rev-vdW-DF2 run on adsorbed Pt(CH₂CHCH₂)₂ on the Si-terminated (011) facet of PtSi (axes chosen so that b < a < c) (remark: this method missed its lab check on binding energies) finished: adsorption free energy in the harmonic approximation at 200 °C and 10 Pa = -2.48 eV, adsorption free energy in the harmonic approximation at 300 °C and 10 Pa = -2.20 eV, adsorption free energy in the harmonic approximation at 400 °C and 10 Pa = -1.92 eV
RPBE//rev-vdW-DF2 run on HF on tetragonal WSi₂(112) with Si termination (remark: the same calculation in rev-vdW-DF2 missed its lab check on binding energies) finished: adsorption free energy in the harmonic approximation at 200 °C and 10 Pa = 0.85 eV, adsorption free energy in the harmonic approximation at 300 °C and 10 Pa = 1.04 eV, adsorption free energy in the harmonic approximation at 400 °C and 10 Pa = 1.23 eV
rev-vdW-DF2 run on RhF₃ adsorbed on the Al/Rh termination of RhAl(110) (remark: this method missed its lab check on binding energies; some starts fell apart, so it may be short-lived) finished: adsorption free energy in the harmonic approximation at 200 °C and 10 Pa = -3.56 eV, adsorption free energy in the harmonic approximation at 300 °C and 10 Pa = -3.27 eV, adsorption free energy in the harmonic approximation at 400 °C and 10 Pa = -2.99 eV
optB88-vdW//rev-vdW-DF2 run on adsorbed Si₂H₆ on Ni–Si-terminated NiSi(010) (lattice constants ordered b < a < c) (remark: the same calculation in rev-vdW-DF2 missed its lab check on binding energies) finished: adsorption free energy in the harmonic approximation at 200 °C and 10 Pa = 0.33 eV, adsorption free energy in the harmonic approximation at 300 °C and 10 Pa = 0.58 eV, adsorption free energy in the harmonic approximation at 400 °C and 10 Pa = 0.82 eV
r2SCAN+rVV10//rev-vdW-DF2 run on MoO₂Br₂ adsorbate on Mo₃Si(110), Si-terminated (remark: the same calculation in rev-vdW-DF2 missed its lab check on binding energies) finished: adsorption free energy in the harmonic approximation at 200 °C and 10 Pa = -2.14 eV, adsorption free energy in the harmonic approximation at 300 °C and 10 Pa = -1.84 eV, adsorption free energy in the harmonic approximation at 400 °C and 10 Pa = -1.55 eV
RPBE//rev-vdW-DF2 run on BCl₃/W(110) (remark: the same calculation in rev-vdW-DF2 missed its lab check on binding energies) finished: adsorption free energy in the harmonic approximation at 200 °C and 10 Pa = 0.37 eV, adsorption free energy in the harmonic approximation at 300 °C and 10 Pa = 0.62 eV, adsorption free energy in the harmonic approximation at 400 °C and 10 Pa = 0.87 eV
rev-vdW-DF2 run on SiCl3CH2CHCH2 adsorbed on Si-terminated IrSi(011) (axes b < a < c) (remark: this method missed its lab check on binding energies) finished: adsorption free energy in the harmonic approximation at 200 °C and 10 Pa = 0.20 eV, adsorption free energy in the harmonic approximation at 300 °C and 10 Pa = 0.51 eV, adsorption free energy in the harmonic approximation at 400 °C and 10 Pa = 0.82 eV
optB88-vdW//rev-vdW-DF2 run on CH₂NH/Ir(111) (remark: the same calculation in rev-vdW-DF2 missed its lab check on binding energies) finished: adsorption free energy in the harmonic approximation at 200 °C and 10 Pa = -0.42 eV, adsorption free energy in the harmonic approximation at 300 °C and 10 Pa = -0.14 eV, adsorption free energy in the harmonic approximation at 400 °C and 10 Pa = 0.14 eV
optB88-vdW//rev-vdW-DF2 run on Hdmpd adsorbed on Ru(10-11), Hdmpd: 2,4-dimethyl-1,3-pentadiene (remark: the same calculation in rev-vdW-DF2 missed its lab check on binding energies) finished: adsorption free energy in the harmonic approximation at 200 °C and 10 Pa = -1.23 eV, adsorption free energy in the harmonic approximation at 300 °C and 10 Pa = -0.92 eV, adsorption free energy in the harmonic approximation at 400 °C and 10 Pa = -0.61 eV
RPBE//rev-vdW-DF2 run on SiH3OC(CH3)(CHC(CH3)(O)) adsorbed on Sc/Si-terminated ScSi(010) (axes c < a < b) (remark: the same calculation in rev-vdW-DF2 missed its lab check on binding energies; the program warned about an electronic state; a lower, chelated state may have been missed) finished: adsorption free energy in the harmonic approximation at 200 °C and 10 Pa = -0.23 eV, adsorption free energy in the harmonic approximation at 300 °C and 10 Pa = 0.10 eV, adsorption free energy in the harmonic approximation at 400 °C and 10 Pa = 0.42 eV
optB88-vdW//rev-vdW-DF2 run on AlH2(CH3CH(CH3)O) adsorbed on Al-terminated γ-TiAl(110) (remark: the same calculation in rev-vdW-DF2 missed its lab check on binding energies; some starts fell apart, so it may be short-lived) finished: adsorption free energy in the harmonic approximation at 200 °C and 10 Pa = -0.96 eV, adsorption free energy in the harmonic approximation at 300 °C and 10 Pa = -0.67 eV, adsorption free energy in the harmonic approximation at 400 °C and 10 Pa = -0.39 eV
r2SCAN+rVV10//rev-vdW-DF2 run on Al/Ir-terminated IrAl(110) surface with adsorbed Al(CH₃CH(CH₂)CH₃)2Cl (remark: the same calculation in rev-vdW-DF2 missed its lab check on binding energies; an adsorbate has partly split) finished: adsorption free energy in the harmonic approximation at 200 °C and 10 Pa = -1.22 eV, adsorption free energy in the harmonic approximation at 300 °C and 10 Pa = -0.91 eV, adsorption free energy in the harmonic approximation at 400 °C and 10 Pa = -0.61 eV
r2SCAN+rVV10//rev-vdW-DF2 run on (CH3)3CNH2 adsorbed on Si-terminated hexagonal MoSi2(10-11) (remark: the same calculation in rev-vdW-DF2 missed its lab check on binding energies) finished: adsorption free energy in the harmonic approximation at 200 °C and 10 Pa = 0.00 eV, adsorption free energy in the harmonic approximation at 300 °C and 10 Pa = 0.27 eV, adsorption free energy in the harmonic approximation at 400 °C and 10 Pa = 0.54 eV
rev-vdW-DF2 run on CpH adsorbed on Si-terminated NbSi2(10-12) (remark: this method missed its lab check on binding energies) finished: adsorption free energy in the harmonic approximation at 200 °C and 10 Pa = 0.02 eV, adsorption free energy in the harmonic approximation at 300 °C and 10 Pa = 0.30 eV, adsorption free energy in the harmonic approximation at 400 °C and 10 Pa = 0.59 eV
rev-vdW-DF2 run on HCOOH/Ni(111) (remark: this method missed its lab check on binding energies) finished: adsorption free energy in the harmonic approximation at 200 °C and 10 Pa = 0.53 eV, adsorption free energy in the harmonic approximation at 300 °C and 10 Pa = 0.77 eV, adsorption free energy in the harmonic approximation at 400 °C and 10 Pa = 1.01 eV
rev-vdW-DF2 run on SiCl₂(CH₃)₂/Cu(111) (remark: this method missed its lab check on binding energies) finished: adsorption free energy in the harmonic approximation at 200 °C and 10 Pa = 0.77 eV, adsorption free energy in the harmonic approximation at 300 °C and 10 Pa = 1.01 eV, adsorption free energy in the harmonic approximation at 400 °C and 10 Pa = 1.24 eV
rev-vdW-DF2 run on SiH₃OC(CH₃)(CHC(CH₃)(O)) adsorbed on Si-terminated CoSi₂(111) (remark: this method missed its lab check on binding energies; a lower, chelated state may have been missed) finished: adsorption free energy in the harmonic approximation at 200 °C and 10 Pa = 0.31 eV, adsorption free energy in the harmonic approximation at 300 °C and 10 Pa = 0.61 eV, adsorption free energy in the harmonic approximation at 400 °C and 10 Pa = 0.91 eV
r2SCAN+rVV10//rev-vdW-DF2 run on Al(CH3)2Cl adsorbed on Mo(111) (remark: the same calculation in rev-vdW-DF2 missed its lab check on binding energies) finished: adsorption free energy in the harmonic approximation at 200 °C and 10 Pa = -2.36 eV, adsorption free energy in the harmonic approximation at 300 °C and 10 Pa = -2.06 eV, adsorption free energy in the harmonic approximation at 400 °C and 10 Pa = -1.77 eV
optB88-vdW//rev-vdW-DF2 run on BHCl₂/Rh(111) (remark: the same calculation in rev-vdW-DF2 missed its lab check on binding energies) finished: adsorption free energy in the harmonic approximation at 200 °C and 10 Pa = -0.39 eV, adsorption free energy in the harmonic approximation at 300 °C and 10 Pa = -0.14 eV, adsorption free energy in the harmonic approximation at 400 °C and 10 Pa = 0.12 eV
RPBE//rev-vdW-DF2 run on NH₃ adsorbed on the Al/Sc termination of Al₃Sc(111) (remark: the same calculation in rev-vdW-DF2 missed its lab check on binding energies) finished: adsorption free energy in the harmonic approximation at 200 °C and 10 Pa = 0.44 eV, adsorption free energy in the harmonic approximation at 300 °C and 10 Pa = 0.65 eV, adsorption free energy in the harmonic approximation at 400 °C and 10 Pa = 0.86 eV
optB88-vdW//rev-vdW-DF2 run on SiBr₂Cl₂ on the Si-terminated C49-TiSi₂(021) surface (a < c < b) (remark: the same calculation in rev-vdW-DF2 missed its lab check on binding energies) finished: adsorption free energy in the harmonic approximation at 200 °C and 10 Pa = 0.78 eV, adsorption free energy in the harmonic approximation at 300 °C and 10 Pa = 1.03 eV, adsorption free energy in the harmonic approximation at 400 °C and 10 Pa = 1.29 eV
optB88-vdW//rev-vdW-DF2 run on Al(CH₃CH(CH₂)CH₃)Cl₂ adsorbed at the Al/Co-terminated (110) face of CoAl (remark: the same calculation in rev-vdW-DF2 missed its lab check on binding energies; some starts fell apart, so it may be short-lived) finished: adsorption free energy in the harmonic approximation at 200 °C and 10 Pa = -0.71 eV, adsorption free energy in the harmonic approximation at 300 °C and 10 Pa = -0.42 eV, adsorption free energy in the harmonic approximation at 400 °C and 10 Pa = -0.15 eV
r2SCAN+rVV10//rev-vdW-DF2 run on Rh(CH₂CHCH₂)(CO)₂ on MnP-type RhSi(011), Si-terminated, in the b < a < c axis setting (remark: the same calculation in rev-vdW-DF2 missed its lab check on binding energies) finished: adsorption free energy in the harmonic approximation at 200 °C and 10 Pa = -1.61 eV, adsorption free energy in the harmonic approximation at 300 °C and 10 Pa = -1.30 eV, adsorption free energy in the harmonic approximation at 400 °C and 10 Pa = -0.99 eV
RPBE//rev-vdW-DF2 run on SiH₃Cl adsorbed on the Si-terminated HfSi(210) surface (b < c < a) (remark: the same calculation in rev-vdW-DF2 missed its lab check on binding energies) finished: adsorption free energy in the harmonic approximation at 200 °C and 10 Pa = 0.56 eV, adsorption free energy in the harmonic approximation at 300 °C and 10 Pa = 0.82 eV, adsorption free energy in the harmonic approximation at 400 °C and 10 Pa = 1.08 eV
r2SCAN+rVV10//rev-vdW-DF2 run on Ni-terminated δ-Ni₂Si(100) (axes b < a < c) with adsorbed cyclo[CH₂CH₂CH₂CH₂CH₂] (remark: the same calculation in rev-vdW-DF2 missed its lab check on binding energies) finished: adsorption free energy in the harmonic approximation at 200 °C and 10 Pa = 0.35 eV, adsorption free energy in the harmonic approximation at 300 °C and 10 Pa = 0.59 eV, adsorption free energy in the harmonic approximation at 400 °C and 10 Pa = 0.83 eV
r2SCAN+rVV10//rev-vdW-DF2 run on cod adsorbed on Al-terminated θ-CuAl2(001), cod: 1,5-cyclooctadiene (remark: the same calculation in rev-vdW-DF2 missed its lab check on binding energies) finished: adsorption free energy in the harmonic approximation at 200 °C and 10 Pa = -0.14 eV, adsorption free energy in the harmonic approximation at 300 °C and 10 Pa = 0.14 eV, adsorption free energy in the harmonic approximation at 400 °C and 10 Pa = 0.41 eV
rev-vdW-DF2 run on Ni(CO)₄ adsorbed on the Al/Ni termination of NiAl(110) (remark: this method missed its lab check on binding energies) finished: adsorption free energy in the harmonic approximation at 200 °C and 10 Pa = 0.74 eV, adsorption free energy in the harmonic approximation at 300 °C and 10 Pa = 1.00 eV, adsorption free energy in the harmonic approximation at 400 °C and 10 Pa = 1.26 eV
optB88-vdW//rev-vdW-DF2 run on SiO adsorbed on Al-terminated RuAl(100) (remark: the same calculation in rev-vdW-DF2 missed its lab check on binding energies) finished: adsorption free energy in the harmonic approximation at 200 °C and 10 Pa = -1.27 eV, adsorption free energy in the harmonic approximation at 300 °C and 10 Pa = -1.02 eV, adsorption free energy in the harmonic approximation at 400 °C and 10 Pa = -0.77 eV
rev-vdW-DF2 run on cyclo[C(CHCH₃)CHCHCHCH](ads) on NiSi₂(111), Si-terminated (remark: this method missed its lab check on binding energies) finished: adsorption free energy in the harmonic approximation at 200 °C and 10 Pa = -0.74 eV, adsorption free energy in the harmonic approximation at 300 °C and 10 Pa = -0.44 eV, adsorption free energy in the harmonic approximation at 400 °C and 10 Pa = -0.14 eV
rev-vdW-DF2 run on AlHI₂ adsorbate on Al₃Ti(110), Al-terminated (remark: this method missed its lab check on binding energies) finished: adsorption free energy in the harmonic approximation at 200 °C and 10 Pa = -0.96 eV, adsorption free energy in the harmonic approximation at 300 °C and 10 Pa = -0.69 eV, adsorption free energy in the harmonic approximation at 400 °C and 10 Pa = -0.42 eV
optB88-vdW//rev-vdW-DF2 run on Al(CH3CH(CH2)CH3)2(N(CH3)2) adsorbed on Al-terminated Al3Ta(110) (remark: the same calculation in rev-vdW-DF2 missed its lab check on binding energies) finished: adsorption free energy in the harmonic approximation at 200 °C and 10 Pa = -0.56 eV, adsorption free energy in the harmonic approximation at 300 °C and 10 Pa = -0.23 eV, adsorption free energy in the harmonic approximation at 400 °C and 10 Pa = 0.09 eV
RPBE//rev-vdW-DF2 run on CH₃ adsorbed on the Si-terminated TiSi(210) surface (b < c < a) (remark: the same calculation in rev-vdW-DF2 missed its lab check on binding energies) finished: adsorption free energy in the harmonic approximation at 200 °C and 10 Pa = -0.15 eV, adsorption free energy in the harmonic approximation at 300 °C and 10 Pa = 0.10 eV, adsorption free energy in the harmonic approximation at 400 °C and 10 Pa = 0.35 eV